We ran HSE06 on Li3Tl12S2F13 (P1) (close pair) (remark: doubtful: it includes the strain energy of another functional's geometry) and found that its energy change ΔE on forming the pair from isolated defects is -3.916 eV.
When Pb substituting for In (site 3 of 3) in Au2In3Sb (P-4m2) (16.7% Pb) is calculated with M06-SX, the D(E) averaged from about 0.4 eV below to about 0.4 eV above EF is 0.289 states/eV per atom.